DFT results

At the r2SCAN+rVV10 level, ZrGeTe4 [Cmc21] shows a bulk elastic modulus of 28 GPa.
At the r2SCAN meta-GGA level, LuBeGa [P63/mmc] shows a calculated density of 8.28 g cm⁻³, a formation energy with respect to competing phases of 39 meV per atom, a crystal binding energy relative to isolated atoms of 4.12 eV/atom and a N(E_F) of 0.40 per eV per atom.
According to DFT (PBE), FeRuSb [F-43m] has a magnetic moment of 1.00 Bohr magnetons per atom.
According to r2SCAN+rVV10, NaLiMnS2 [P3m1] has a calculated density of 2.66 g cm⁻³, a formation energy with respect to competing phases of -18 meV per atom and a crystal binding energy relative to isolated atoms of 3.80 eV/atom.
At the HSE06 hybrid DFT level, KSrBi [Pnma] shows a calculated E_g of 1.27 eV.
According to r2SCAN meta-GGA, Y2CH2 [P-3m1] has a shear modulus G of 71 GPa and a Young's modulus of elasticity of 171 GPa.
According to vdW-DF3-opt2, K2O (potassium oxide) [R-3m] has an energy per unit area required to peel a layer from the bulk of 5.6 meV/Å².
At the r2SCAN meta-GGA level, CaGeSi [P3m1] shows a calculated density of 3.51 g cm⁻³, a formation energy with respect to competing phases of 45 meV per atom, a crystal binding energy relative to isolated atoms of 4.00 eV/atom and a N(E_F) of 0.12 per eV per atom.
According to r2SCAN meta-GGA, LiNbRuIn [F-43m] has a calculated density of 8.27 g cm⁻³, a formation energy with respect to competing phases of 128 meV per atom, a crystal binding energy relative to isolated atoms of 4.39 eV/atom and a N(E_F) of 0.85 per eV per atom.
According to r2SCAN meta-GGA, CaNi5Si3 [Cm] has an E_f of -0.36 eV/atom.
According to r2SCAN+rVV10, Hg2TeCl2 [P21/m] has a mean atomic volume of 29.2 Å^3/atom.
According to r2SCAN meta-GGA, Cs3NaMo2O8 [P-3m1] has a calculated density of 4.30 g cm⁻³, a formation energy with respect to competing phases of 4 meV per atom and a crystal binding energy relative to isolated atoms of 4.92 eV/atom.